Calculated properties

We ran r²SCAN+U on molybdenum pentoxide (Mo2O5) [Cccm, #66] and found that its formation energy is -1.89 eV atom⁻¹.